First-principles data

| Crystal | Functional | Remark | Result |
|---|---|---|---|
| fcc Cu(110) deposited on half-Heusler ZrCoBi(110) | r2SCAN+rVV10 | - | shortest interatomic distance across the interface 2.47 Å; interfacial dipole 0.772 eV |
| a-ZrO<sub>2</sub> with a Ti<sub>3</sub>Tl overlayer | r2SCAN | a learned potential made the glass | workfunction of the detached gate metal 3.51 eV; unrelaxed W<sub>sep</sub> 2.92 J/m² |
| fcc Ag(110) deposited on tetragonal TlInSe<sub>2</sub>(100), fit 4 | r2SCAN+rVV10 | - | shortest interatomic distance across the interface 2.59 Å; interfacial dipole -0.438 eV |
| Os(0001) on Ca-terminated CaTiO<sub>3</sub>(010) | r2SCAN+rVV10 with HSE06 band edges | - | n-type SBH 1.66 eV |